Simulation summary

Compound  Space group  System  Theory  Result
NdMgNi2  Pmma  (001) surface  PET-MAD  ΔE_ads of undissociated N₂ (relaxed and computed with an ML potential) -1.26 eV
Th2Ru2Pb  Cmmm  (010) surface  PET-MAD  ΔE_ads of undissociated N₂ (relaxed and computed with an ML potential) -0.79 eV
As₂Nb₂RhTc (101̄) surface  P2₁/m, #11  -  PET-MAD  ΔE_ads of undissociated N₂ (relaxed and computed with an ML potential) -0.95 eV
Th3Ir3Sn2Ge  Amm2  (011) surface  PET-MAD  ΔE_ads of undissociated N₂ (relaxed and computed with an ML potential) -0.32 eV
PdRuSb₄Th₂ (101) surface  P4̄m2, #115  -  PET-MAD  ΔE_ads of undissociated N₂ (relaxed and computed with an ML potential) -0.82 eV
RuSiY (101) surface  Pnma, #62  -  PET-MAD  ΔE_ads of undissociated N₂ (relaxed and computed with an ML potential) -1.29 eV
AuBe5-type Ni₅Zr (111) surface  F4̄3m, #216  -  PET-MAD  ΔE_ads of undissociated N₂ (relaxed and computed with an ML potential) -0.84 eV
YIr3B2  P6/mmm  (11-21) surface  PET-MAD  ΔE_ads of undissociated N₂ (relaxed and computed with an ML potential) -1.17 eV; MLIP energy of adjacent coadsorbed N₂ fragments (MLIP-relaxed structures) -1.69 eV
YNi4Cu  P6/mmm  (10-10) surface  PET-MAD  ΔE_ads of undissociated N₂ (relaxed and computed with an ML potential) -1.68 eV
LaMn₂Si₂ (001) surface  I4/mmm, #139  -  PET-MAD  ΔE_ads of undissociated N₂ (relaxed and computed with an ML potential) -0.86 eV